DFT results

The (110) face of Zn₂BeO₃ (space group No. 44) (top layer a half layer of O, then Zn, from the bulk band edges) was studied in r2SCAN meta-GGA, where its CBM depth below vacuum equals 3.51 eV.
An interstitial H atom in half-Heusler ScPtSb (space group No. 216) (at the allowed chemical potentials that minimize its formation energy) was studied in r2SCAN with HSE06 band edges, where its charge-state +1 formation energy (E_F at the VB maximum) equals 1.79 eV and its charge-state -1 formation energy (E_F at the VB maximum) equals 2.24 eV.
Within HSE06 hybrid DFT, the (10-1) face of Ti₂Se₉ (space group No. 2) (top layer Se, then Se and Se, from the bulk band edges) is found to have a valence band maximum below the vacuum level of 5.63 eV.
The (110) face of Ti₆Ni₇Al₁₆ (space group No. 225) (top layer Ti₂Al₂, then 2 Al) was studied in r2SCAN meta-GGA, where its work function equals 4.25 eV.
Within r2SCAN+U, the (100) face of Ba₂FeGe₂O₇ (space group No. 113) (top layer Ba, then O and GeO) is found to have an outward relaxation of surface Ba atoms relative to the slab center of -0.10 angstrom.
The (21-30) face of stillwellite-type strontium borophosphate (top layer O (out of SrPO), then O, SrP (out of Sr₂BP₂O₂), O (out of 3 O), O (out of BO₂), O (out of SrPO), O, SrBP (out of Sr₂BP₂O₂), BO₂ (out of BO₃), O, 3 O, O, BO (out of BO₂) and SrPO, from the bulk band edges) was studied in r2SCAN meta-GGA, where its valence band maximum below the vacuum level equals 7.27 eV.
A F-on-O substitution in Ba₃(VO)₂(PO₄)₄ (space group No. 2) (2i site, fractional coordinates 0.27, 0.69, 0.98, in equilibrium with the competing phases the host would decompose into) was studied in r2SCAN with HSE06 band edges (remark: further charges may be stable), where its charge-state +1 formation energy (E_F at the VB maximum) equals -1.66 eV and its charge-state 0 formation energy (E_F at the VB maximum) equals 0.56 eV.
Within r2SCAN with HSE06 band edges, Y on Ba's site in scheelite-type BaMoO4 (space group I41/a) (remark: further charges may be stable) is found to have a (0/+1) donor level above the valence band of 4.29 eV and a (0/+1) donor level below the conduction band of 1.29 eV.
Within r2SCAN meta-GGA, the (110) surface of BaCu9Ge4 (space group I4/mcm) (ending in half a plane of Ba over CuGe) is found to have a work function of 3.01 eV.
Within r2SCAN meta-GGA, a neutral Sn vacancy defect in Sn₃Ge (space group No. 115) (under Sn-rich growth conditions, 1a site at x = 0, y = 0, z = 0) is found to have an E_form of 1.75 eV.
The (010) face of olivine-type Ca₂SnS₄ (top layer a half layer of Ca, then S, from the bulk band edges) was studied in HSE06 hybrid DFT, where its valence band maximum below the vacuum level equals 6.42 eV.
Within r2SCAN meta-GGA, the (111) face of gadolinium cuprate (Gd₂CuO₄) (space group No. 64) (top layer a half layer of O, then 2 Gd, from the bulk band edges) is found to have a valence band maximum below the vacuum level of 4.76 eV.
Within r2SCAN meta-GGA, a P-on-Si substitution neighboring an interstitial H atom in 4H-silicon carbide (space group No. 186) is found to have a metastable (+1/+2) double donor level above the valence band of 1.31 eV and a metastable (0/+1) donor level above the valence band of 0.56 eV.
The (110) surface of CsFe2Se3 (space group Cmcm) (ending in Se over Cs, from the bulk band edges) was studied in r2SCAN+rVV10, where its CBM depth below vacuum equals 3.26 eV.
Within r2SCAN+U, the (010) surface of Na2VO(P2O7) (space group P21/c) (ending in O over Na) is found to have a mean tensile surface stress (τ_11 + τ_22)/2 of 0.7 N/m.
Within r2SCAN meta-GGA, the (211) face of YWB₄ (space group No. 55) (top layer YWB₄, then YWB₄) is found to have an outward relaxation of surface Y atoms relative to the slab center of 0.03 angstrom and an outward relaxation of surface W atoms relative to the slab center of -0.18 angstrom.